Task: estimate the vdW-DF-cx result for the Al(Sc) defect (site 2 of 2) in trigonal ordered Sc0.5In0.5N (P3m1) (substitution level 1/8).
Answer: calculated max. energy gap near EF 1.210 eV and calculated energy gap between occupied and unoccupied states 1.210 eV

Task: estimate the r2SCAN+rVV10 result for the (101) surface of Ti3FeIr2 (P4/mmm) (8.4 Å film).
Answer: electron work function 3.82 eV

Q: What does r2SCAN+SOC give for La2Cu6P3 (P-62m)?
A: The D(E) averaged from about 0.4 eV below to about 0.4 eV above EF is 0.398 states/eV per atom.

Q: What does BEEF-vdW give for a rhombohedral Cu5Al2(0001) slab (R-3m) (14.3 Å thick film)?
A: The electron work function is 5.03 eV.

Q: What does TM give for Br substituting for S in ZrS (P4/nmm) (1 in 16)?
A: The D(E) averaged from about 0.4 eV below to about 0.4 eV above EF is 0.581 states/eV per atom.

Q: What does r2SCAN+SOC give for the Pb(In) defect in tetragonal TiAuIn2 (P4/mmm) (substitution level 1/16)?
A: The D(E) averaged from about 0.4 eV below to about 0.4 eV above EF is 0.516 states/eV per atom.

Q: What does HSE12s give for an orthorhombic NbW(110) slab (Amm2) (8.3 Å thick film)?
A: The electron work function is 3.89 eV.

Task: estimate the BEEF-vdW result for a tetragonal PdCuGa(100) slab (I4mm) (7.7 Å thick film).
Answer: electron work function 4.65 eV

Task: estimate the LDA result for the Vac(Rh)^{×} defect in cubic MgRhPdGa (F-43m) (32-atom supercell, elemental reference states).
Answer: defect formation energy 1.08 eV

Q: What does GGA-PBEsol give for Na3CrSiCO7 (P21/m)?
A: The effective mass of electrons is 1.06 m_e.

Task: estimate the HSE result for the O(S) defect (3-fold site) in monoclinic ordered Sn0.2Ge0.8S0.4Te0.6 (Cm) (substitution level 1/6) (remark: doubtful: the cells may differ in a second way, such as a distortion that only some of them made, so their differences needn't come from the stated change).
Answer: calculated max. energy gap near EF 1.102 eV and calculated energy gap between occupied and unoccupied states 1.102 eV

Task: estimate the HSE result for the Vac(N)^{×} defect (next to 3 In and 3 Sc) in rhombohedral ordered Sc0.25In0.5Al0.25N (R-3m) (32-atom supercell, elemental reference states) (remark: doubtful: it includes the strain energy of another functional's geometry).
Answer: defect formation energy 3.29 eV